Simulation summary

Compound & Space group & Case & Functional & Atomic volume [A^3/atom] \\
\hline
TaPt$_5$ & P4/mmm, no. 123 & - & SevenNet-l3i5 (machine-learned potential) & 16.2 \\
MnAu2Ag6 & P-1 & -1% uniaxial strain along [100] & DFT (PBEsol) & 16.4 \\